Computed values

With DFT-r2SCAN, we obtain for CoNi15Al4 (space group P4/mmm) a fractional change in magnetic moment per fractional change in volume of 0.82 and an incompressibility K of 205 GPa.
With DFT-r2SCAN, we obtain for La3Zn2 (space group I4/mmm) a fractional change in magnetic moment per fractional change in volume of 1.70 and an incompressibility K of 37.8 GPa.